With HSE06 on r2SCAN geometries, we obtain for an O atom (bonded to 2 In and 1 Ga at 1.87 to 2.13 Å) in amorphous ternary oxide containing indium and gallium in a mole ratio of 1 to 5 (quenched, defect-free, sample ID 6) (remark: such values missed their lab check; a learned potential made the glass) a quadrupole coupling C_Q of ¹⁷O of 5.06 MHz.

With r²SCAN, we obtain for an O atom (bonded to 3 In; 3.85 Å from the defect) at an O vacancy (charge +2; the missing O was bonded to 3 In; nearest metals In at 1.8 Å, In at 2.1 Å, In at 2.5 Å, In at 3.3 Å and Ga at 3.3 Å) in amorphous ternary oxide containing indium and gallium in a mole ratio of 2 to 1 (remark: such values missed their lab check; a learned potential made the glass; includes a lasting rearrangement of the glass) a quadrupole coupling C_Q of ¹⁷O of 5.79 MHz and a field-gradient asymmetry η of 0.18.

With HSE06 on r2SCAN geometries, we obtain for an O atom (bonded to 2 Ga and 1 Zn; 2.42 Å from the defect) (the higher in coupling of 2 such) at interstitial H (charge -1; as a hydroxyl; nearest metals Ga at 2.5 Å, Zn at 2.6 Å, Ga at 2.7 Å, Zn at 2.8 Å and Ga at 3.0 Å) in amorphous ternary oxide containing gallium and zinc in a mole ratio of 5 to 1 (remark: such values missed their lab check; a learned potential made the glass; metals trap two of the electrons) a quadrupole coupling C_Q of ¹⁷O of 5.07 MHz.